Computed values

TiTaN2 (space group I4_1/amd), F_i, under 1 bar each of HF and H2, if no compound forms; r2SCAN meta-GGA (remark: not checked against measurements; the real crystal is probably full of vacancies, unlike this ideal one); log10 of the solubility in F atoms per host atom (100 °C) -56.9; log10 of the solubility in F atoms per host atom (400 °C) -33.5; log10 of the solubility in F atoms per host atom (800 °C) -22.6